zinc blende gallium monophosphide, Hᵢ-Mg(Ga) complex, charge -1, spin 1/2, about Cs symmetry, nucleus: P with 1 H at 1.55 Å, 3 Ga at 2.34 to 2.49 Å and 1 Mg at 2.49 Å, 2.49 Å from the atom with the most spin / r²SCAN on HSE06 geometries (remark: this charge is never the stable one; the isotropic part lacks core polarization) / ³¹P Fermi contact hyperfine constant: 488 MHz / ³¹P anisotropic hyperfine coupling constant b (A∥ = a + 2b): -27.3 MHz